Computed values

Within r²SCAN, an O atom (bonded to 1 In, 1 Ga and 1 Zn; 3.27 Å from the defect) at an O vacancy (charge 0; the missing O was bonded to 2 In and 1 Ga; nearest metals Ga at 1.7 Å, In at 2.0 Å, In at 2.5 Å, Zn at 2.9 Å and In at 3.0 Å) in amorphous InGaZnO4 (cooled at 270 K/ps) (remark: such values missed their lab check; a learned potential made the glass) is found to have a quadrupole coupling C_Q of ¹⁷O of 6.51 MHz and a field-gradient asymmetry η of 0.40.